Simulation summary

barium tellurate (I4_1/a) was studied in HSE06, where its computed least direct gap equals 4.63 eV, its computed band gap with spin-orbit coupling equals 4.62 eV and its computed least direct gap with spin-orbit coupling equals 4.62 eV.
Within HSE06, spinel Lu2MnS4 is found to have a computed least direct gap of 2.65 eV.